Crystal; Symmetry; experimental value; Theory; Remark; Energy of formation [eV per atom]
ordered Al0.5Ga0.5P0.25As0.75; F-43m, cubic; -; DFT (PBEsol); -; -0.40
HfPtVS6; P-31m, trigonal; -; r2SCAN+D3(BJ); -; -1.09
HfZrIrCo; F-43m, cubic; -; r2SCAN+rVV10; not the ground state; -0.69
TeSe; F-43m, cubic; -; RPA@r2SCAN; doubtful: it includes the strain energy of another functional's geometry; 0.67
magnesium orthostannate (Mg2SnO4); I-42d, tetragonal; -; DFT (r2SCAN); -; -2.40
C6H22F4N2Sn; P-1, triclinic; -; mBEEF; doubtful: it includes the strain energy of another functional's geometry; -0.57
SrPb2Te3; P-3m1; -; DFT-LDA; -; -0.82
Tl2MnF4; I4/mmm, tetragonal; -; N12; -; -2.01
ordered In0.8Ga0.2P; I-4, tetragonal; -; AM05; doubtful: it includes the strain energy of another functional's geometry; -0.25
LiBa2AuAs2; P-6m2, hexagonal; -; PET-OMAD-S (machine-learned potential); -; -0.94
C2HgN2S2; Cmce, orthorhombic; C2HgN2S2 (thiocyanate, C2/m): formation enthalpy 0.297 eV/atom (single crystal); r2SCAN+D3(BJ); -; 0.59
Co2Se; Cmcm, orthorhombic; -; DFT-LDA; doubtful: it includes the strain energy of another functional's geometry; -0.15
FeAu; R-3m, rhombohedral; -; rSCAN; doubtful: it includes the strain energy of another functional's geometry; 0.24
Ta3B2; P4/mbm, tetragonal; -; DFT (r2SCAN); -; -0.74
Sr2LuAsO6; C2/m; -; DFT (r2SCAN); -; -2.90
K2TeI2Br2; Pmmn, orthorhombic; -; PET-OMAD-S (machine-learned potential); -; -1.11
Mo5Pt4Mn; P4/mmm, tetragonal; -; hybrid DFT (HSE06); -; -0.02
Ag2CdSnSTe3; Cc, monoclinic; -; hybrid DFT (HSE06); -; -0.34
InCuAl2O4; P-6m2, hexagonal; -; MACE-MPA-0 (machine-learned potential); -; -2.21
Mo4AuGeC2; P-6m2, hexagonal; -; r2SCAN+SOC; -; -0.03
LiScHf2O6; R3; -; hybrid DFT (HSE06); -; -3.48
Mn2Fe3Co3; R-3m, rhombohedral; -; DFT (r2SCAN); doubtful; 0.05
NbIrCu4; F-43m; -; DFT-LDA; -; -0.16
C6H8N2O4; P2_1/c, monoclinic; -; rVV10; -; -0.49